DFT-LDA predicts that BaCuCrTe$_{3}$ (P2$_{1}$/m) has a maximum site-projected spin moment of 3.157 μ_B.
WC predicts that Mg$_{15}$BiTe$_{16}$ (I-43m) has a maximum site-projected spin moment of 0.499 μ_B.